Calculations on the orthorhombic ordered Sn0.5Si0.5O2 (110) surface (space group C2221) (15.3 Å film) with HSE06@PBE yield a calculated band gap of 4.34 eV. With DFT (PBE), we obtain for rhombohedral Ge4SSe2Te (space group R3m) an a-axis length of 3.995 Å and a unit cell dimension c of 41.47 Å. With PBE+D3(BJ), we obtain for a neutral Sn-site vacancy (V_Sn) in cubic antiperovskite Ca3SnO (35-atom cell, from the pure elements) (remark: doubtful: it includes the strain energy of another functional's geometry) a formation energy E_f of 4.52 eV. With DFT (r2SCAN), we obtain for the monoclinic TaAsP (100) surface (space group C2/m) (8.0 Å film) (remark: doubtful: it includes the strain energy of another functional's geometry) an E_surf of 1.45 J/m2. With DFT (PBEsol), we obtain for the (11-20) surface of CdHgZnS3 (space group P3m1) (6.0 Å film) an average nearest-neighbor distance of 2.379 Å, a film thickness measured between the outermost atomic centers of 4.548 Å and a minimum nearest-neighbour distance of 2.248 Å. With DFT (r2SCAN), we obtain for the (001) face of rammelsbergite (nickel diarsenide) (7.1 Å film) an average nearest-neighbor distance of 2.271 Å, a film thickness measured between the outermost atomic centers of 5.250 Å and a minimum nearest-neighbour distance of 2.251 Å. With PBE+D3(BJ), we obtain for Lu incorporated on the Ba sublattice (Lu_Ba) (site 1 of 3) in monoclinic Ba3CdF8 (space group Pm) (1 in 6) (remark: doubtful: it includes the strain energy of another functional's geometry) a ΔE_sub of 0.72 eV. Calculations on O incorporated on the N sublattice (O_N) (next to 3 In and 3 Ti) in trigonal Ti2InN3 (space group P-3m1) (1 in 12) with DFT (PBEsol) yield a DOS within ~0.4 eV of EF of 0.295 states/eV per atom.